| compound | case | method | remark | result |
|---|---|---|---|---|
| Al<sub>2</sub>O<sub>3</sub> | Al primary knock-on atom (PKA), corundum structure, bonded to 6 O, 190-atom cell at 0 K, kicked along [1 -0.81 -0.19 -0.49], 39° from pointing at a bonded neighbour, on a line that passes 0.7 Å from the Al atom 3.1 Å ahead | r²SCAN molecular dynamics | not checked against measurements | energy stored in the relaxed damage (after a recoil of 56.3 eV) 7.36 eV; energy stored in the relaxed damage (after a recoil of 61.6 eV) 7.38 eV |
| Ir(CH<sub>2</sub>CHCH<sub>2</sub>)(CO)<sub>3</sub>* → Ir(CH<sub>2</sub>CHCH<sub>2</sub>)(CO)<sub>2</sub>* + CO* on Ir(111) | - | RPBE//rev-vdW-DF2 | it probably has a faster way to split | energy of the transition state relative to the gas-phase reactant -1.80 eV |
| H-covered Si(110) surface, apart from the reacting sites | reaction Ge2H6(g) → GeH3* + GeH3* (dissociative adsorption) at two bonded surface atoms (bare Si and bare Si), 1.25 nm² cell | rev-vdW-DF2//r²SCAN+rVV10 | r2SCAN+rVV10 missed its lab check on barriers; other bonds change too; the product isn't quite the equation's | reverse barrier 0.98 eV |
| free-standing (111) slab of polar orthorhombic (Pca21) ZrO<sub>2</sub> with 5 cation layers | polar axis c, at +1.5% biaxial strain, with 1 × (OH⁻ added on the positive face and H⁺ added on the negative face) per 47 Å² cell | one-shot HSE06 on r²SCAN+rVV10 orbitals and geometries | this method missed its lab check; sensitive to the arrangement of H; the k-mesh can miss a band edge | ionisation energy (from the bulk band edge, polarization's positive face) 7.61 eV; ionisation energy (from the bulk band edge, polarization's negative face) 7.08 eV |
| gaseous AlCl2(OCH2CF3) | - | PBE0-D3(BJ) | - | dipole moment 3.22 D; HOMO energy -8.86 eV; calculated HOMO-LUMO gap 8.23 eV; zero-point energy 134.7 kJ/mol; standard entropy at 298 K 421 J/(mol K); harmonic wavenumber of the strongest infrared band 1238 cm-1 |
| gas-phase abstraction TS connecting the reactants WCl<sub>6</sub> + CH<sub>3</sub> to the products WCl<sub>5</sub> + CH<sub>3</sub>Cl | doublet path | ωB97X-D3(BJ) | - | magnitude of the imaginary frequency 287 cm-1; W-C distance (additional bond between the two reactants) 4.04 Å; W-C Mayer bond order (additional bond between the two reactants) 0.12; total Hirshfeld charge on the first reactant's atoms -0.06 e; net spin population on the first reactant's atoms 0.20 |
| wurtzite GaN with Mg on 16.7% of the cation sites and Nb on 8.33% of the cation sites | stress-free, one quasi-random Ga36Mg8Nb4N48 cell | r²SCAN+rVV10 | - | mean Born effective charge of Ga (perpendicular to c) 2.70 e; mean Born effective charge of Ga (along c) 2.80 e; mean Born effective charge of Mg (perpendicular to c) 1.86 e; mean Born effective charge of Mg (along c) 2.08 e; mean Born effective charge of Nb (perpendicular to c) 3.92 e; mean Born effective charge of Nb (along c) 4.32 e |
| pristine Ru(0001) | reaction Hf(NMe2)4 → Hf(NMe2)3* + NMe2* (Hf(NMe2)4 = tetrakis(dimethylamido)hafnium) at a full inhibitor layer of butanoic acid (bound by nPrCOOH → C4H7O2* + ½ H2; 6.3 per nm²), 1.57 nm² cell, gas at 10 Pa | transition-state theory on optB88-vdW//r²SCAN+rVV10 | not checked against measurements; a structure isn't fully relaxed; a surface atom is drawn up, over an unknown barrier; from a constrained structure, not a true saddle; the inhibitors move aside, over an unknown barrier; with estimated vibrations | log10 of the rate constant of the reaction from the adsorbed state in s⁻¹ (250 °C) -57.8 |
| CaZrO<sub>3</sub> perovskite | (111) film at -2% biaxial strain, space group P21/c | HSE06 on r²SCAN+rVV10 geometries | not checked against measurements | calculated band gap 5.6 eV |
| amorphous InGaZnO_x (In/Ga/Zn molar ratio 2/1/3) | In atom (neighbours O at 2.15, 2.15, 2.21 and 2.28 Å; H at 1.75 Å; nearest metal Zn at 2.87 Å; 1.75 Å from the defect) at interstitial H (charge -1; as H on metal; nearest metals In at 1.8 Å, In at 2.5 Å, In at 2.9 Å, In at 3.2 Å and Zn at 3.3 Å) | HSE06 ΔSCF on r²SCAN geometries | not checked against measurements; a learned potential made the glass; usually not the lowest form at this charge; without the cell's charged background, about 0.2 eV higher per unit of positive charge | core-level In 3d binding-energy shift (relative to its element's mean in the defect-free film) -0.10 eV |
| Al-terminated θ-CuAl<sub>2</sub>(001) with adsorbed cyclo[CCH<sub>2</sub>CH<sub>2</sub>CHCHCH<sub>2</sub>CH<sub>2</sub>CH] | - | rev-vdW-DF2 | this method missed its lab check | formation energy (against CH4(g) and H2(g)) 7.16 eV |
| oxygen vacancy (V_O) in a-In<sub>2</sub>O<sub>3</sub> | 180-atom sample no. 5 | HSE06 + transition-state theory with r²SCAN prefactors | a learned potential made the glass; not checked against measurements | log10 of the defect's diffusivity in cm²/s (charge +2, at 100 °C) -17.0; log10 of the defect's diffusivity in cm²/s (charge +2, at 200 °C) -13.8; log10 of the defect's diffusivity in cm²/s (charge +2, at 300 °C) -11.7; log10 of the defect's diffusivity in cm²/s (charge +2, at 400 °C) -10.2 |